Calculated properties

crystal  space group  system  theory  ionization energy [eV]
Sb₂Te₂S  Pnma  (100) face  r2SCAN+rVV10  5.1
Cu₂BaS₂  I4₁/amd  (001) face  r²SCAN  4.2
TiHfLa₃LiO₉  P2₁/c  (010) face  r²SCAN  5.9
Cs3AuO  P63/mmc  (10-10) surface  r²SCAN  3.0
Al₁₁As₇Te₆  F4̄3m  (110) face  r²SCAN  5.1
MnS  P3̄m1  (0001) face  r2SCAN+rVV10  5.5
alpha-PtNa₂O₃  -  (001) face  r²SCAN  1.3
SiF₄  I4̄3m  (110) face  r2SCAN+D4  11.0
P₃N₅  P2₁/c  (101̄) face  r²SCAN  6.9
Mg₂(CH₂O₂N)(BO₃)  P2₁  (100) face  r2SCAN+rVV10  6.6
RuNaO₃  Pnma  (120) face  r²SCAN  5.4
Mo₅O₁₄F₂  Cm  (010) face  r2SCAN+rVV10  8.9
ZrO₂  I4/mmm  (110) face  r²SCAN  6.7
CaB₂O₄  P2₁/c  (010) face  r²SCAN  7.8
HfCuRbS₃  Cmcm  (010) face  r²SCAN  1.7
MgB₁₂H₉  C2  (100) face  r²SCAN  4.8
Ga2V4S7  R3m  (0001) surface  r²SCAN  4.0
Fe₃Bi₂O₇  P2₁  (101) face  r2SCAN+rVV10  4.3
MgZnGa2AlAs3S2  R3m  (11-20) surface  r²SCAN  5.3
As₂TeSeS  P2₁/m  (101) face  r2SCAN+rVV10  5.3
CdSnSb2  I-42d  (110) surface  r2SCAN+rVV10  4.8
MgSiN₂  R3̄m  (101̄4) face  PBEsol  4.7
NaAlC₂O₆  R3̄  (0001) face  r²SCAN  5.0
UCr₂O₆  P3̄1m  (101̄1) face  r²SCAN  5.3